crystal  symmetry  case  theory  remark  result
LuSb5TeO12  P1, #1  -  SOGGA11  doubtful: it includes the strain energy of another functional's geometry  mixing energy relative to Sb6TeO12 and Lu6TeO12 in the R-3 structure 54.45 meV/atom
IrAl5  I4/mcm, #140  neutral point defect V_Ir, 48-atom host supercell, Al-rich regime  OFR2  doubtful: it includes the strain energy of another functional's geometry  energy of formation 1.42 eV